Simulation summary

r2SCAN meta-GGA gives a neutral As vacancy in Sb2AsS2 (C2/m) (30-atom cell) a density of states within about 0.4 eV of the Fermi energy of 0.134 states/eV per atom. MACE-MPA-0+D3(BJ) (machine-learned potential) gives AlB₅N₆ (P31m, no. 157) a formation energy from the elements of -1.22 eV/atom. PET-OMat-S+D3(BJ) (machine-learned potential) gives GaAl₂As₂Sb (P3m1, no. 156) an isotropic shear modulus μ (Hill approximation) of 34.34 GPa, an E_Hill of 87.01 GPa, a C11 of 111.8 GPa, a C12 of 38.46 GPa, a C13 of 33.70 GPa and a C33 of 124.8 GPa. HSE06@PBE gives B1 lead telluride a calculated band-gap energy of 1.10 eV. In experiments on it, the band gap is 0.29 eV (cubic, 300 K).